[vdW-DF] trigonal RuIr (No. 164), -1% biaxial strain in the (0001) plane (remark: doubtful: the average over energy may be far from the value at the Fermi level itself, and can even change the other way): electronic DOS in a window of about ±0.2 eV centered on the Fermi energy = 0.981 states/eV per atom
[BEEF-vdW] Zr3CuN (Cmcm): electronic DOS in a window of about ±0.2 eV centered on the Fermi energy = 0.715 states/eV per atom
[r²SCAN] monoclinic AgPd5 (No. 12): electronic DOS in a window of about ±0.2 eV centered on the Fermi energy = 1.581 states/eV per atom
[r²SCAN] RuO2 (P42/mnm), +4.5% shear strain between [110] and [001]: electronic DOS in a window of about ±0.2 eV centered on the Fermi energy = 0.511 states/eV per atom, strain energy = 8.016 meV per atom, σ_shear = 5.470 GPa